We ran r2SCAN+SOC on the YScRhPt(110) surface (P4mm, No. 99) (7.0 Å thick film) and found that its E_surf is 1.34 J m-2. We ran GW (G0W0 from PBEsol) on Cd3Zn2SeTe4 (Cm, No. 8) and found that its calculated electronic band gap is 1.20 eV. We ran DFT-HSE06 on Si_Ga in GaBPAs (R3m, No. 160) ((0001) biaxial strain ε_∥ = -1.2% (ordered-cell indexing), 1 of 7 sublattice sites) (remark: doubtful: it includes the strain energy of another functional's geometry) and found that its ΔE_sub is 1.20 eV. We ran DFT-HSE06 on Ta_Ge in alpha-PbO2-type GeO2 (Pbcn, No. 60) (6.25% Ta doping) and found that its calculated largest gap near E_F is 3.794 eV and its calculated electronic gap between occupied and empty levels is 0.000 eV. Measurements on undoped GeO2 (rutile, P42/mnm) find a band gap of 4.6 eV.